Compound  Space group  System  Theory  Remark  Result
Ac₂Mg₂O₅  Ima2, orthorhombic  -  r2SCAN+U  -  B0 127 GPa
Sc₂Zr₁₀Ga₄C₇Br  R3̄m, rhombohedral  -  r²SCAN  -  total magnetic moment per atom 0.00 μB/atom
Rb₂Zn₃S₄  Ibam, orthorhombic  -  DD-r2SCANH with spin-orbit coupling  -  calculated VBM–CBM gap 4.84 eV
Sc₂HfZrCN₃  R3m, rhombohedral  -  r²SCAN  -  D_calc 7.25 g/cc; energy above the convex hull of competing phases 9 meV per atom; atomisation energy per atom 7.14 eV atom⁻¹; density of states at the Fermi level 0.13 per eV per atom
Sr6C  Pnma  -  r2SCAN+D3  the magnetic order is undecided  maximum local moment m_max 0.02 Bohr magnetons; net magnetization 0.01 T; absolute DOS spin polarization at EF 14 %
Pd₄Sb  I4/m, tetragonal  (1 2 1) face  r²SCAN  -  work function φ 4.88 eV
PtIr6Sb6Te4S6  P1  -  r2SCAN+rVV10  -  E_form -0.48 eV atom⁻¹
ordered GaSb₀.₂As₀.₈  P2₁, monoclinic  (2 0 1̄) face  r2SCAN+rVV10  -  surface energy per unit area 0.70 J m⁻²